At the optB88-vdW on rev-vdW-DF2 geometries level, an ordered monolayer of the phosphonic acid C18H39O3P (R-PO(OH)2 → RPO3* + H2, R = octadecyl) on clean cobalt (0001) surface (surface density 4.76 molecules per nm², 1 in each cell) (remark: not checked against measurements; uncertain by about 0.2 μB) shows a ΔM_spin of the FM slab upon adsorption of 0.6 μB per molecule.

According to BEEF-vdW on rev-vdW-DF2 geometries, an ordered monolayer of the phosphonic acid C12H27O3P (R-PO(OH)2 → RPO3H* + ½ H2, R = dodecyl) on bare Ni(111) (3.21 molecules per nm², 1 per cell) (remark: not checked against measurements; uncertain by about 0.2 μB) has a ΔM_spin of the FM slab upon adsorption of 0.3 μB per molecule.